amorphous In-Ga-Zn-O (In:Ga:Zn = 4:2:3), O atom (bonded to 1 In and 3 Zn; 3.05 Å from the defect) at an O vacancy holding one H (charge -1; as H on metal; the missing O was bonded to 1 In, 1 Ga and 2 Zn; nearest metals Ga at 1.7 Å, Zn at 2.1 Å, In at 2.5 Å, Zn at 2.9 Å and Zn at 3.5 Å) by HSE06 on r2SCAN geometries (remark: such values missed their lab check; a learned potential made the glass; it may ionize in a larger cell; metals trap two of the electrons, and in HSE06 such forms are almost never as stable as charge +1) -> NQCC C_Q for ¹⁷O 1.91 MHz
(0001) surface of β-Si3N4 bearing 6.0 NH2 and 6.0 NH per square nanometer, band of the rock of CH3 bonded to C (mixed with the C-C stretch of CH2 bonded to C and Si; skeletal bend at Si bonded to C, two Cl and N; the higher in wavenumber of 2 such; one mode per cell) at the reacting site after the step N-H* + Si(nPr)Cl3 → N-Si(nPr)Cl2* + HCl, 1.5 nm² per periodic cell by PBEsol (remark: not checked against measurements; the product may have lower forms) -> infrared intensity per cell for polarization perpendicular to the surface 0.2 km/mol
pristine (0001) facet of α-phase Al2O3, surface Al atom (bonded to H and 3 O; 0.3 Å above the adsorbate-free surface's top heavy atom) beside intact adsorbed trisilylamine, θ = 0.73 nm⁻² by PBEsol ΔSCF on r2SCAN+rVV10 geometries (remark: its lab check passed, but had no case like this; its calibration, in a metal, may not carry over; at best metastable, as a reacted form is lower) -> BE(Al 2p3/2) relative to E_vac of the surface prior to adsorption (single-line experimental calibration) 78.16 eV
Si(100)-(2×1), with one NH2 and one H on each dimer, and every NH2 on the same side of the row, band of the Hf-Cl stretch of Cl bonded to Hf (mixed with the motion of the slab's own bonds; the higher in wavenumber of 2 such; one mode per cell) at the reacting site after the step N-H* + HfCl4 → N-HfCl3* + HCl, 1.2 nm² cell by r2SCAN+rVV10 (remark: the product may have lower forms; less sure, as it couples to atoms that were held) -> harmonic frequency 382 cm-1, harmonic frequency with H replaced by D 376 cm-1
amorphous SiO2 film surface with an areal OH density of 4.1/nm², reaction aniline → NHPh* + H* (by N-H scission, opening one of the surface's Si-O bonds), A = 1.45 nm², P = 10 Pa by transition-state theory on ωB97M-V//r2SCAN+rVV10 (remark: r2SCAN+rVV10 missed its lab check on sticking probabilities; one patch of a glass that a learned potential made; the product can fall back, so it assumes a further step that takes 1 s; the slab has a lower form; with estimated vibrations) -> log10 of the net rate per site in s⁻¹ at 150 °C, ignoring competing reactions -9.9, log10 of the net rate per site in s⁻¹ at 250 °C, ignoring competing reactions -10.0, log10 of the net rate per site in s⁻¹ at 350 °C, ignoring competing reactions -10.8, log10 of the net rate per site in s⁻¹ at 450 °C, ignoring competing reactions -11.3
a-InGaZnO4 obtained at a quenching rate of 3 K ps⁻¹, O atom (bonded to 2 In and 1 Zn; 2.37 Å from the defect) at an O vacancy holding one H (charge +1; as H on metal; the missing O was bonded to 2 In, 1 Ga and 1 Zn; nearest metals Ga at 1.6 Å, Zn at 2.0 Å, In at 2.2 Å, In at 2.6 Å and Zn at 3.3 Å) by r²SCAN (remark: not checked against measurements; a learned potential made the glass; without the cell's charged background, about 0.2 eV higher per unit of positive charge; with the core hole its sign may differ) -> initial-state contribution to the O 1s binding energy shift from the average over O atoms in the defect-free film 0.38 eV, O 1s binding energy shift in the initial-state approximation, relative to the same atom without the defect 0.62 eV
surface reaction CH3N(C)CH2CNCH2(ads) + O(ads) → CH3N(C)CH2CNCH(ads) + OH(ads) on Ni(111) by optB88-vdW//rev-vdW-DF2 (remark: the same calculation in rev-vdW-DF2 missed its lab check) -> activation energy Ea (reference: reactants adsorbed separately) 1.48 eV
gas-phase reaction FeCpEt(CO)2 → FeEt(CO)2 + Cp by a collision-limit estimate on PBE0-D3(BJ) (remark: not checked against measurements) -> log10(k∞,max/s⁻¹) at 200 °C -12.0, log10(k∞,max/s⁻¹) at 300 °C -6.3, log10(k∞,max/s⁻¹) at 400 °C -2.3
amorphous HfO2 film surface with an areal OH density of 6.7/nm², reaction O-H* + HfCl4 → O-HfCl3* + HCl, A = 1.19 nm², P = 10 Pa by transition-state theory on r2SCAN+rVV10 (remark: not checked against measurements; one patch of a glass that a learned potential made) -> EA (Arrhenius) for volatile product desorption at 250 °C 0.19 eV, log10 of the pre-exponential factor for product desorption in s⁻¹ at 250 °C 14.2, log10 k_des (k_des in s⁻¹) for the gaseous product at 250 °C 12.4
Ga2O3 (amorphous), Ga atom (bonded to 4 O at 1.80 to 1.93 Å), undefected host, quenched structure no. 2 by HSE06 on r2SCAN geometries (remark: such values missed their lab check; a learned potential made the glass) -> gallium-71 quadrupolar coupling C_Q 20.2 MHz
Mo substituting for Al at the Σ3 (111)[1-10] symmetric tilt grain boundary in CsCl-type NiAl, most stable site, one solute atom per 0.57 nm² by r²SCAN -> distance from the Mo solute to the nearest Ni atom 2.58 angstrom, distance from the Mo solute to the nearest Al atom 2.94 angstrom, QTAIM charge of the Mo solute 0.56 e, magnetic moment of the Mo solute (Hirshfeld) 0.00 μ_B, volume of the Voronoi polyhedron around the Mo solute 13.8 Å3
an S vacancy near the interface of amorphous Al2O3 on monolayer MoS2, 1.5 Å into the monolayer MoS2 from interface 2, at a site bonded to 3 Mo by HSE06+D3(BJ) (remark: one site in one model; a nearby site is lower; a lower state of another sort isn't counted; a broken-symmetry spin state; this method missed its lab check) -> ε(0/-1) − E_VBM (monolayer MoS2) 1.44 eV, transition level below conduction band of monolayer MoS2 (0/-1) 0.68 eV, Et − Ev (0/-1), a-Al2O3 2.58 eV, trap depth below the conduction band of amorphous Al2O3, 0/-1 transition 2.86 eV, ε(-1/-2) − E_VBM (monolayer MoS2) 2.10 eV, transition level below conduction band of monolayer MoS2 (-1/-2) 0.02 eV